Simulation summary

According to DFT (r2SCAN), a H interstitial neighboring a substitutional Pt impurity in Si has an E_bind (positive = bound) for Pt_Si^{0} + H_i^{+} ⇌ (Pt_Si–H_i)^{+} of 1.21 eV, an E_bind (positive = bound) for Pt_Si^{-} + H_i^{+} ⇌ (Pt_Si–H_i)^{0} of 1.66 eV and an E_bind (positive = bound) for Pt_Si^{0} + H_i^{-} ⇌ (Pt_Si–H_i)^{-} of 1.62 eV.

At the DFT (r2SCAN) level, a S-on-O substitution neighboring a N-on-O substitution in α-quartz O2Si in P3221 shows an E_bind (positive = bound) for N_O^{0} + S_O^{+} ⇌ (N_O–S_O)^{+} of 1.53 eV, an E_bind (positive = bound) for N_O^{0} + S_O^{0} ⇌ (N_O–S_O)^{0} of 0.24 eV and an E_bind (positive = bound) for N_O^{-} + S_O^{0} ⇌ (N_O–S_O)^{-} of 0.22 eV.

According to PBE0, a Li interstitial neighboring a La-on-Hf substitution in m-HfO2 (remark: some electrons of La_Hf–Li_i(-1) may be the host's own) has an E_bind (positive = bound) for La_Hf^{-} + Li_i^{0} ⇌ (La_Hf–Li_i)^{-} of 0.20 eV.

At the hybrid DFT (HSE06) level, an Y-on-Ge substitution neighboring a N-on-O substitution in alpha-quartz GeO2 in P3121 (remark: N_O–Y_Ge can rearrange into a lower defect; Y_Ge can rearrange into a lower defect) shows an E_bind (positive = bound) for N_O^{0} + Y_Ge^{0} ⇌ (N_O–Y_Ge)^{0} of 1.22 eV, an E_bind (positive = bound) for N_O^{0} + Y_Ge^{-} ⇌ (N_O–Y_Ge)^{-} of -0.47 eV and an E_bind (positive = bound) for N_O^{-} + Y_Ge^{-} ⇌ (N_O–Y_Ge)^{2-} of -0.59 eV.

According to DFT (r2SCAN), a N-on-O substitution neighboring a Ge-on-Ga substitution in β-Ga2O3 (remark: Ge_Ga–N_O(+5) is lower with its parts further apart; Ge_Ga–N_O(+5) may not be converged) has an E_bind (positive = bound) for Ge_Ga^{+} + N_O^{4+} ⇌ (Ge_Ga–N_O)^{5+} of -1.71 eV.

According to PBE0, a Ga-on-Al substitution neighboring a C-on-N substitution in AlN (remark: C_N–Ga_Al(+5) may not be converged; C_N(+5) may not be converged) has an E_bind (positive = bound) for C_N^{5+} + Ga_Al^{0} ⇌ (C_N–Ga_Al)^{5+} of 0.94 eV.

According to hybrid DFT (HSE06), a Si-on-Hf substitution neighboring a Mg-on-Hf substitution in HfO4Zr in Pc (an ordered alloy) (remark: the host may rearrange around Mg_Hf–Si_Hf(+1); a lower state of Mg_Hf–Si_Hf(+1) may be missing; the host may rearrange around Mg_Hf(+1); a lower state of Mg_Hf(+1) may be missing) has an E_bind (positive = bound) for Fermi level at the host's own trapped hole's level of 1.04 eV.

At the DFT (r2SCAN) level, an O-on-N substitution neighboring a Li-on-Ga substitution in GaN shows an E_bind (positive = bound) for Li_Ga^{0} + O_N^{+} ⇌ (Li_Ga–O_N)^{+} of 0.90 eV, an E_bind (positive = bound) for Li_Ga^{-} + O_N^{+} ⇌ (Li_Ga–O_N)^{0} of 1.27 eV and an E_bind (positive = bound) for Li_Ga^{2-} + O_N^{+} ⇌ (Li_Ga–O_N)^{-} of 1.69 eV.